compound; space group; case; method; remark; computed bandgap [eV]
CaSc2O4; Pnma; at 5 GPa; HSE06; -; 5.21
AlIn6As2P5; #8; -; B1WC; -; 1.35
Zn2SnSiAs4; I-42m; -; HSE06; -; 0.77
Zn2AgMgTe4; #40; -; vdW-DF-cx; -; 0.00
Hg2CdMgSe4; #156; -3% biaxial strain in the (0001) plane; r²SCANh; -; 0.52
AgS; #15; -; PBEsol; doubtful: two programs disagree under PBEsol; 0.00
Cd2GaBiO6; R3; -; TPSSh; -; 0.87
RaAs2O6; #162; +0.8% uniaxial strain along [1-100]; HSE06; -; 5.12